DFT results

## Al(CH3CH(CH2)CH3)3 adsorbed on Al-terminated RuAl(100) precovered with 2.5 (Cp) per nm², 1.61 nm² surface supercell
rev-vdW-DF2 results
max. Al-C bond length (adsorbate): 2.02 Å
longest intra-adsorbate C-C bond length: 1.54 Å

## substitutional Zn on the Ti site in amorphous Ti₄₂Si₈N₅₀, arithmetic mean over sites
r2SCAN meta-GGA results
remark: a learned potential made the glass
net Bader charge of Zn: 0.98 e
V_Bader(Zn): 10.7 Å^3
on-site magnetic moment of Zn: 0 μ_B
dNN of Zn: 1.98 Å

## N diffusing along the (202̄1)[12̄10] STGB of hcp Ru
r2SCAN meta-GGA results
remark: this method missed its lab check
ΔE for moving the solute from its most stable bulk Ru site to the segregation site (negative = downhill): -1.26 eV

## metal-ferroelectric-metal stack of (111)-oriented Pca2_1 Hf₀.₅Zr₀.₅O₂ and Rh(111) electrodes at zero bias, 6 cation planes thick, ordered alloy, fcc Rh strained to fit the film, abrupt single-domain model, polarization counted from cubic fluorite, with 1/2 O removed and 1/2 N added for each outermost cation at its top interface
PBEsol on r²SCAN+rVV10 geometries results
remark: not checked against measurements
shift in the average of the top and bottom electron barriers on switching the polarization from down to up: -0.14 eV
ΔE (Pup state minus P_down state): -0.05 J m⁻²

## an intermediate of the gas-phase ligand exchange Ir(acac)(cod) + BCl3 → Ir(cod)Cl + BCl2OC(CH3)(CHC(CH3)(O)), singlet, with both the old and the new bonds; acac: acetylacetonate, cod: 1,5-cyclooctadiene
PBE0-D3(BJ)//ωB97X-D3(BJ) results
remark: not checked against measurements
enthalpy minus the summed enthalpies of the isolated reactants, all at 298 K: -44.1 kJ mol⁻¹

## TiSi₂ (titanium disilicide) [Cmcm], vacancy-mediated Ni diffusion, substituting for Ti, with an Ti vacancy partner, cell setting a < c < b
optB86b-vdW on r²SCAN geometries results
remark: not checked against measurements
solute–vacancy binding enthalpy at 0 K (positive when the pair is bound): 0.07 eV

## alpha-Al2O3 [R-3c], C on Al's site next to Ge on Al's site, charge -1, spin 1/2, about C3 symmetry, nucleus: Al with 6 O at 1.89 to 1.94 Å, 2.95 Å from the atom with the most spin
HSE06 hybrid DFT results
remark: this charge is never the stable one; the isotropic part lacks core polarization
smallest-magnitude principal value of the ²⁷Al hyperfine tensor: -9.10 MHz
intermediate-magnitude principal value of the ²⁷Al hyperfine tensor: -12.6 MHz
aluminum-27 A-tensor principal value with the largest magnitude: -12.6 MHz

## wurtzite AlN with 8.33% Ca and 8.33% Hf on the cation sublattice, (0001) thin film, -3% epitaxial strain, one Al₄₀Ca₄Hf₄N₄₈ SQS supercell, lowest unconstrained path found for ferroelectric switching of 48 f.u.
HSE06 on r²SCAN+rVV10 geometries results
remark: not checked against measurements
switching barrier Eb: 86.3 meV per formula unit